Computed values

Q: What does vdW-DF2 give for MoF6 on clean Co(0001) (adsorbed without dissociation, 1.19/nm²) (remark: at best metastable, as a reacted form is lower in r2SCAN+rVV10)?
A: The shortest bond from adsorbate F to surface Co is 2.08 angstrom.